At the vdW-DF3-opt2 level, InSiS₃ in #162 (-1% biaxial strain in the (0001) plane) shows a calculated minimum direct band gap of 1.839 eV.

At the HSE level, CsInMo₂O₈ in #164 (on the lattice of RbInMo2O8) shows a calculated minimum direct band gap of 5.934 eV.